Calculated properties

Within rev-vdW-DF2, Al(C<sub>2</sub>H<sub>5</sub>)<sub>3</sub> on Al/Sc-terminated Al<sub>3</sub>Sc(111) in the presence of preadsorbed bromine (6.9 × 10¹⁴ atoms/cm²) (surface cell area 1.16 nm²) (remark: this method missed its lab check on clean surfaces) is found to have a chemisorption or physisorption energy (negative if bound) of -0.61 eV.
Within r2SCAN+rVV10//rev-vdW-DF2, TaCl<sub>4</sub> adsorbed on an aluminum-terminated Al<sub>3</sub>Ta(110) slab precovered with 4.3 iodine atoms per nm² (surface cell area 1.4 nm²) (remark: the same calculation in rev-vdW-DF2 missed its lab check on clean surfaces; the layer rearranges into a higher form than its reference, and a lower one may exist; an adsorbed state may be short-lived) is found to have a chemisorption or physisorption energy (negative if bound) of -1.64 eV.